| Formula | System | Method | Remark | Dissociation energy at 0 K [eV] |
|---|---|---|---|---|
| gas-phase dissociation As(NH2)(OtBu)2⁺ → As(NH2)(OtBu)⁺ + OtBu | - | ωB97M-V//ωB97X-D3(BJ) | not checked against measurements | 1.41 |
| gas-phase dissociation Sb(tBu)Cl2⁻ → Sb(tBu)Cl⁻ + Cl | - | ωB97M-V//ωB97X-D3(BJ) | not checked against measurements | 3.43 |
| gas-phase dissociation BCl2(hfac)⁺ → BCl2⁺ + hfac | hfac: hexafluoroacetylacetonato | ωB97M-V//ωB97X-D3(BJ) | not checked against measurements | 2.69 |
| gas-phase dissociation MnCp(CO)(OH2)⁺ → Mn(CO)(OH2)⁺ + Cp | - | ωB97M-V//ωB97X-D3(BJ) | not checked against measurements | 3.44 |
| the gas-phase dissociation Co(C2Me2)(CO)2(NO)⁻ → Co(C2Me2)(CO)(NO)⁻ + CO | C2Me2: 2-butyne | ωB97M-V//ωB97X-D3(BJ) | not checked against measurements; the double hybrid and the other functionals disagree; spin-contaminated | 0.83 |
| the gas-phase dissociation GaMe3(thf)⁺ → GaMe2(thf)⁺ + CH3 | thf: tetrahydrofuran | ωB97M-V//ωB97X-D3(BJ) | not checked against measurements | 0.38 |
| gas-phase dissociation Sb(OH)(OiPr)2⁺ → Sb(OH)(OiPr)⁺ + OiPr | - | ωB97M-V//ωB97X-D3(BJ) | not checked against measurements | 1.45 |
| gas-phase dissociation Co(CO)2(NO)(NMe3)⁻ (in loosely held pieces) → Co(CO)2(NMe3) + NO⁻ | - | ωB97M-V//ωB97X-D3(BJ) | not checked against measurements; spin-contaminated | 2.22 |
| gas-phase dissociation Fe(dmbd)(CO)3⁻ (rearranged) → Fe(dmbd)(CO)2⁻ + CO | dmbd: 2,3-dimethylbutadiene | ωB97M-V//ωB97X-D3(BJ) | not checked against measurements; the double hybrid and the other functionals disagree | 0.66 |
| gas-phase dissociation Fe(dmbd)(CO)3⁺ → Fe(dmbd)(CO)2⁺ + CO | dmbd: 2,3-dimethylbutadiene | ωB97M-V//ωB97X-D3(BJ) | not checked against measurements; far from the other functionals; the double hybrid and the other functionals disagree; a ground state's spin is unsure | 0.99 |
| gas-phase dissociation MnCp(CO)(NCMe)⁻ (rearranged) → MnCp(NCMe)⁻ + CO | NCMe: acetonitrile | ωB97M-V//ωB97X-D3(BJ) | not checked against measurements; a ground state's spin is unsure; the ion may have a lower form; spin-contaminated | 0.99 |
| gas-phase dissociation Cr(CO)4(PMe3)⁺ → Cr(CO)4⁺ + PMe3 | - | ωB97M-V//ωB97X-D3(BJ) | not checked against measurements; far from the other functionals; the double hybrid and the other functionals disagree; a ground state's spin is unsure | 1.60 |